Formula & Space group & Method & Magnetic moment [μB per atom] \\
\hline
SrScO2 & Fd-3m & r²SCAN & 0.0 \\